Computed values

formula  case  functional  remark  result
gaseous Hdmamp⁺  doublet, cation of: 1-dimethylamino-2-methyl-2-propanol  ωB97X-D3(BJ)  -  O–H bond length 0.966 angstrom
oxygen vacancy with added hydrogen and fluorine near the interface between amorphous SiO₂ and amorphous InGaZnO₄ (model 2)  d_int = 0.4 Å (in a-SiO₂, from interface #1)  r²SCAN  one site in one model; its depth differs with its charge; this method missed its lab check  oxygen-hydrogen bond length, charge state +2 1.022 angstrom; ν̃_harm(O-H), charge state +2 2647 cm^-1; harmonic O-D stretch wavenumber at charge state +2 1927 cm^-1; anharmonic O–D stretching-mode wavenumber (q = +2) 1623 cm^-1
a Si dangling bond (backed by three O) with added OH near the interface of SiO2 on Si0.75Ge0.25(110) strained to Si  4.3 Å into the amorphous SiO2 from interface 2  r²SCAN  one site in one model; this method missed its lab check  oxygen-hydrogen bond length, charge state 0 0.969 angstrom; ν̃_harm(O-H), charge state 0 3629 cm^-1; O-H stretch wavenumber with anharmonic correction, charge 0 3388 cm^-1; harmonic O-D stretch wavenumber at charge state 0 2642 cm^-1; anharmonic O–D stretching-mode wavenumber (q = 0) 2514 cm^-1
an O vacancy with added 2 H near the interface of amorphous Al2O3 on bixbyite In2O3(001)  0.0 Å into the bixbyite In2O3 from interface 1  r²SCAN  one site in one model; the passivant doesn't stay bonded at the defect; its depth differs with its charge; this method missed its lab check  oxygen-hydrogen bond length, charge state +4 0.979 angstrom; ν̃_harm(O-H), charge state +4 3452 cm^-1; O-H stretch wavenumber with anharmonic correction, charge +4 3192 cm^-1; harmonic O-D stretch wavenumber at charge state +4 2513 cm^-1; anharmonic O–D stretching-mode wavenumber (q = +4) 2376 cm^-1
substitutional Si on an In site with added H near the amorphous HfO₂/amorphous In₃GaZn₂O₈ interface  d_int = 3.3 Å (in a-In₃GaZn₂O₈, from interface #1)  r²SCAN  one site in one model; this method missed its lab check  oxygen-hydrogen bond length, charge state +2 0.977 angstrom; ν̃_harm(O-H), charge state +2 3526 cm^-1; O-H stretch wavenumber with anharmonic correction, charge +2 3297 cm^-1; harmonic O-D stretch wavenumber at charge state +2 2567 cm^-1; anharmonic O–D stretching-mode wavenumber (q = +2) 2446 cm^-1
gaseous HONO⁺  doublet, cation of: nitrous acid  ωB97X-D3(BJ)  -  O–H bond length 0.990 angstrom; shortest nitrogen–oxygen bond length 1.132 angstrom; longest N-O bond 1.287 angstrom
Ge on Zn's site with added H near the interface of amorphous HfO2 on amorphous InGaZn4O7  2.3 Å into the amorphous InGaZn4O7 from interface 1  r²SCAN  one site in one model; this method missed its lab check  oxygen-hydrogen bond length, charge state +3 0.974 angstrom; ν̃_harm(O-H), charge state +3 3604 cm^-1; O-H stretch wavenumber with anharmonic correction, charge +3 3411 cm^-1; harmonic O-D stretch wavenumber at charge state +3 2624 cm^-1; anharmonic O–D stretching-mode wavenumber (q = +3) 2521 cm^-1
W on Ga's site with added H near the interface of amorphous Al2O3 on amorphous InGa3Zn2O8  0.6 Å into the amorphous InGa3Zn2O8 from interface 1  r²SCAN  one site in one model; the passivant doesn't stay bonded at the defect; this method missed its lab check  oxygen-hydrogen bond length, charge state +4 0.971 angstrom; ν̃_harm(O-H), charge state +4 3678 cm^-1; O-H stretch wavenumber with anharmonic correction, charge +4 3503 cm^-1; harmonic O-D stretch wavenumber at charge state +4 2678 cm^-1; anharmonic O–D stretching-mode wavenumber (q = +4) 2584 cm^-1
O dangling bond (backed by one Si) with added H near the interface of SiO2 on Si(001) (model 3)  d_int = 5.4 Å (in a-SiO₂, from interface #1)  r²SCAN  one site in one model; this method missed its lab check  oxygen-hydrogen bond length, charge state 0 0.963 angstrom; ν̃_harm(O-H), charge state 0 3751 cm^-1; O-H stretch wavenumber with anharmonic correction, charge 0 3546 cm^-1; harmonic O-D stretch wavenumber at charge state 0 2731 cm^-1; anharmonic O–D stretching-mode wavenumber (q = 0) 2622 cm^-1
substitutional Si on an In site with added H near the amorphous HfO₂/amorphous In₂O₃ interface  d_int = 3.1 Å (in a-In₂O₃, from interface #1)  r²SCAN  one site in one model; this method missed its lab check  oxygen-hydrogen bond length, charge state +4 0.978 angstrom; ν̃_harm(O-H), charge state +4 3519 cm^-1; O-H stretch wavenumber with anharmonic correction, charge +4 3291 cm^-1; harmonic O-D stretch wavenumber at charge state +4 2562 cm^-1; anharmonic O–D stretching-mode wavenumber (q = +4) 2441 cm^-1
O vacancy decorated with H and F near the interface of amorphous Al₂O₃ on amorphous InGaZn₄O₇  d_int = 0.1 Å (in a-Al₂O₃, from interface #1)  r²SCAN  one site in one model; this method missed its lab check  oxygen-hydrogen bond length, charge state +2 0.976 angstrom; ν̃_harm(O-H), charge state +2 3548 cm^-1; O-H stretch wavenumber with anharmonic correction, charge +2 3342 cm^-1; harmonic O-D stretch wavenumber at charge state +2 2583 cm^-1; anharmonic O–D stretching-mode wavenumber (q = +2) 2473 cm^-1